DFT results

SevenNet-0 (machine-learned potential) gives CsTlTiCl₅Br (Imm2) an enthalpy of formation of -1.65 eV per atom.
PET-OMat-S (machine-learned potential) gives Ga₂Al₃As₄P (R3m) an enthalpy of formation of -0.44 eV per atom.
r²SCAN+rVV10 gives the Mg-Pt-In compound MgPtIn (I4mm) (remark: doubtful: it includes the strain energy of another functional's geometry) an enthalpy of formation of -0.60 eV per atom.
mBEEF predicts that SnSi2Ge3N8 (Pm) has an enthalpy of formation of -0.42 eV per atom.
r2SCAN meta-GGA predicts that the Au-Pd-Zn compound Au₂PdZn (P4/mmm) has an enthalpy of formation of -0.21 eV per atom.
r2SCAN meta-GGA predicts that InGa2BP4 (R3m) has an enthalpy of formation of -0.22 eV per atom.
PET-OMat-S (machine-learned potential) predicts that the Ti-Ta-Cu compound TiTaCu (P4/nmm) has an enthalpy of formation of -0.07 eV per atom.
RPA@r²SCAN gives nickel copper telluride (NiCuTe) (F-43m) an enthalpy of formation of -0.12 eV per atom.
PET-OMat-S (machine-learned potential) predicts that zirconium tantalum titanium germanide (ZrTaTi₂Ge₂) (P4mm) has an enthalpy of formation of -0.59 eV per atom.
HSE06 hybrid DFT gives Sc5AlN6 (Pmmm) an enthalpy of formation of -1.91 eV per atom.
DFT (PBEsol) predicts that scandium indium aluminum nitride (Sc₆InAlN₈) (R3m) has an enthalpy of formation of -1.65 eV per atom.
revTPSS predicts that the Sr-La compound SrLa (P4/nmm) has an enthalpy of formation of 0.08 eV per atom.
AM05 gives Li2CoSnS4 (I-42m) (remark: doubtful: it includes the strain energy of another functional's geometry) an enthalpy of formation of -0.61 eV per atom.
N12 predicts that rhombohedral Ni₃Se₂ (R32) has an enthalpy of formation of -0.33 eV per atom. As measured, Ni3Se2 (R32) has a formation enthalpy of -179.5 kJ/mol (298.15 K, direct reaction calorimetry).
TM gives SrMgSSe (R3m) an enthalpy of formation of -1.75 eV per atom.
TM gives scandium zirconium phosphide (ScZrP₂) (R-3m) an enthalpy of formation of -1.51 eV per atom.
OFR2 gives the Nb-Pt-Ga compound Nb₆PtGa (Pm-3) an enthalpy of formation of -0.33 eV per atom.
r²SCAN+D3(BJ) gives orthorhombic AgAlO₂ (remark: doubtful: it includes the strain energy of another functional's geometry) an enthalpy of formation of -2.15 eV per atom.
r²SCAN+D3(BJ) predicts that Hf2PtS6 (P-3m1) has an enthalpy of formation of -1.43 eV per atom.
DFT-LDA predicts that indium gallium aluminum antimonide (InGaAl₃Sb₅) (R3m) has an enthalpy of formation of -0.16 eV per atom.
OFR2 gives InZr2Ti (P4/mmm) an enthalpy of formation of -0.18 eV per atom.
r2SCAN meta-GGA gives InAl₂As₂Sb (Pm) an enthalpy of formation of -0.40 eV per atom.
SevenNet-l3i5 (machine-learned potential) gives AgBTe₂ (I-42d) an enthalpy of formation of 0.15 eV per atom.
DFT (PBEsol) gives barium gallium oxide (Ba₃GaO₅) (I4/mcm) an enthalpy of formation of -2.36 eV per atom.
SevenNet-0 (machine-learned potential) gives Mg₂BiSbO₆ (R-3) an enthalpy of formation of -1.89 eV per atom.
SevenNet-l3i5 (machine-learned potential) predicts that Rh2CuZn3 (Cmmm) has an enthalpy of formation of -0.35 eV per atom.
MACE-MPA-0 (machine-learned potential) predicts that niobium vanadium cobalt antimonide (NbVCo₂Sb₂) (P-4m2) has an enthalpy of formation of -0.22 eV per atom.
r2SCAN meta-GGA gives NaIn2Br3 (Immm) an enthalpy of formation of -1.16 eV per atom.
mBEEF gives Mo4V2C3 (P31m) an enthalpy of formation of -0.22 eV per atom.
mBEEF gives calcium gallium germanide (CaGa₃Ge) (Cm) (remark: doubtful: it includes the strain energy of another functional's geometry) an enthalpy of formation of -0.31 eV per atom.
SevenNet-0 (machine-learned potential) predicts that the Pd-Pt-Ag-Zn compound PdPtAgZn (I4/mmm) has an enthalpy of formation of -0.34 eV per atom.
r2SCAN meta-GGA gives ZnLaPt2Al2 (P-3m1) an enthalpy of formation of -0.99 eV per atom.